Computed values

Q: What does PET-OMAD-S (machine-learned potential) give for cubic SrPtPb (space group P2₁3, No. 198) (-1.5% biaxial strain in the (001) plane)?
A: The strain energy is 3.112 meV per atom and the average in-plane stress (σxx + σyy)/2 (tensile > 0) is -1.146 GPa.

Q: What does rigid-ion Morse (force field) give for orthorhombic TiSiO₄ (space group Pmmm, No. 47) (-2% biaxial strain in the (001) plane)?
A: The strain energy is 14.30 meV per atom and the average in-plane stress (σxx + σyy)/2 (tensile > 0) is -12.63 GPa.

Task: estimate the MACE-MPA-0+D3(BJ) (machine-learned potential) result for stannite Cu₂HgGeS₄ (-3% biaxial strain in the (110) plane, other dimensions held).
Answer: strain energy 19.47 meV per atom and average in-plane stress (σxx + σyy)/2 (tensile > 0) -5.684 GPa

Q: What does GGA-PBEsol give for Sr2PtNiO6 (space group R-3) (-1.5% biaxial strain in the (11-20) plane, other dimensions held)?
A: The strain energy is 6.341 meV per atom, the average in-plane stress (σxx + σyy)/2 (tensile > 0) is -5.736 GPa and the density of states within about 0.2 eV of the Fermi energy is 0.564 states/eV per atom.